## Al6 Cu3 Rh1 in P3m1, substitutional In on the Al site (site 1 of 6), sublattice concentration 1/18
LDA results
mean density of states in a window of roughly ±0.4 eV centred on E_F: 0.201 states/eV per atom